We ran rev-vdW-DF2 on the band of the umbrella of CH3 bonded to N (mixed with the antisymmetric deformation of CH3 bonded to N; 4 modes per cell) at the reacting site after the step N-H* + SiMe2(NMe2)2 → N-SiMe(NMe2)2* + CH4 on (0001)-oriented β-Si$_{3}$N$_{4}$ with 6.0 NH$_{2}$ and 6.0 NH surface species per nm² (in-plane cell area of 1.5 nm²) (remark: such values missed their lab check in r2SCAN+rVV10; the product may have lower forms) and found that its intensity-weighted ⟨ν̃_harm⟩ is 1415 cm⁻¹.
When a pair made of oxygen-site fluorine and the hydrogen interstitial in monoclinic HfO$_{2}$ (charge 0, at a 3-fold site of O, C1 symmetry, local vibrational mode: the highest of 3) is calculated with HSE06 at r2SCAN's lattice, the mode frequency (harmonic) is 1421 cm⁻¹.
When a loss peak (mostly the Ge-H stretch of GeH2 bonded to two Si) in the infrared difference spectrum (after less before, reacting groups only, field normal to the surface, 20 cm-1 line width) of the step Cl* + H* → HCl(g) (with one atom from each of two neighbouring top atoms that aren't dimerised (GeH-Cl and GeH-H); each site atom also has an outer H) on otherwise H-covered Si(001)-2×1 (2.4 nm² cell) is calculated with r2SCAN+rVV10 (remark: the product may have lower forms), the harmonic normal-mode frequency is 2153 cm⁻¹.
We ran rev-vdW-DF2 on the band of the antisymmetric C-H stretch of CH3 bonded to C (2 modes per cell) at the reacting site after the step O-H* + Si(nPr)Cl3 → O-Si(nPr)Cl2* + HCl on α-cristobalite SiO2(101) with 4.9 single silanols per nm² (1.6 nm² cell) (remark: such values missed their lab check in r2SCAN+rVV10; the product may have lower forms) and found that its intensity-weighted ⟨ν̃_harm⟩ is 3008 cm⁻¹.